Computed values

According to mBEEF, ZrSn2Se6 [R-3] (at the lattice parameters of TiSn2Se6) has an electronic density of states near the Fermi level (within about 0.2 eV) of 0.169 states/eV per atom.
At the PET-OMAD-S (machine-learned potential) level, Ti2AgB2 [Cmmm] shows a formation energy per atom of -0.65 eV per atom.
At the HSE06 hybrid DFT level, LaTi2MgC [P4/mmm] shows a bulk modulus of 95 GPa.
At the DFT (PBEsol) level, ordered Ta0.5Nb0.5C [R3m] shows an electronic density of states near the Fermi level (within about 0.2 eV) of 0.104 states/eV per atom, a G_VRH of 216.0 GPa, a Hill-averaged Young's modulus of 529.3 GPa, a C11 of 583.7 GPa, a C12 of 162.3 GPa and a C13 of 183.1 GPa.
According to DFT-LDA, PtNiGeSi [Pmm2] (at p = 7.5 GPa) has a cell volume per atom of 12.9 A^3/atom.
According to Stillinger-Weber (force field), ordered ZnS0.5Te0.5 [P-4m2] has a cell volume per atom of 24.2 A^3/atom.
According to HSEsol, ordered Ga0.75Al0.25P [R3m] (-2.4% axial strain along [0001] at fixed cross-section) has a calculated smallest direct gap of 2.308 eV.
According to r2SCAN+rVV10, Ca2BiInS5 [Cmc21] has a directionally averaged hole effective mass (harmonic mean) of 0.616 mₑ.